Within PET-OMat-S (machine-learned potential), Cd2STe (space group Cm) is found to have a volume per atom of 31 A^3/atom.
Within DFT-PBEsol, tetragonal Si5C2Ge3 (space group No. 119) is found to have a volume per atom of 16 A^3/atom.
monoclinic Sn3S2Se4 (space group No. 12) was studied in r²SCAN+D3(BJ)-ATM, where its volume per atom equals 26 A^3/atom.
Within SevenNet-l3i5 (machine-learned potential), orthorhombic CuScOTe (space group No. 25) (+1% (001) biaxial strain) is found to have a volume per atom of 19 A^3/atom.